formula	symmetry	theory	computed smallest valence-to-conduction band gap at the same k-point [eV]
Cu2CrSe4	P-42m	r2SCAN+rVV10	0.285